* ThScSi$_{3}$Cl (Cmcm): r2SCAN volume per atom 20.2 Å³ per atom
* CaTaAsO6 (Pna21), (100) surface: r2SCAN surface energy per unit area 1.12 J m-2
* Sr$_{2}$BN$_{2}$F (Pnma): HSE06 calculated energy gap 3.64 eV
* (112)-oriented C$_{3}$F$_{4}$ surface (Pbcn): r2SCAN+rVV10 surface energy per unit area 0.16 J m-2
* La$_{5}$ON$_{4}$ (I4/m): r2SCAN+rVV10 total magnetic moment per atom 0.00 μB/atom
* Sr8O7(O2) (Pmma): r2SCAN calculated lowest direct bandgap 3.67 eV
* BaHf$_{6}$N$_{8}$ (P2/c): r2SCAN+rVV10 E$_{surf}$ for the lowest-energy termination of the most easily formed face 0.83 J m-2
* CuMg$_{14}$CdO$_{16}$ (Pmmm): PET-OMat corrected by r2SCAN+U, by classical dynamics (remark: an upper limit) log₁₀ of the oxygen self-diffusion coefficient (or its upper limit) from molecular dynamics with a DFT-corrected interatomic potential at 1200 K with 2% of O sites vacant -8.39 cm²/s, log₁₀ σ_O (ionic, 1200 K, 2% of O sites vacant, value or upper limit) -2.92 log₁₀ of S/cm